formula; case; theory; remark; Ea from the initial state of the path [eV]; TS energy relative to separated reactants [eV]; transition-state energy relative to the adsorbed products [eV]; largest cumulative energy rise from any state to a later one on the reaction and desorption pathway [eV]
(101) surface of α-cristobalite SiO2 with 4.9 F/nm²; ligand transfer F* + Ga(NMe2)3 → NMe2* + GaF(NMe2)2, which hands NMe2 to a top Si atom (originally bonded to 3 O and 1 F), periodic surface cell, 1.63 nm² in area; RPBE//r²SCAN+rVV10; "r2SCAN+rVV10 missed its lab check on barriers; a lower path may exist"; 0.57; 0.99; 0.55; 0.99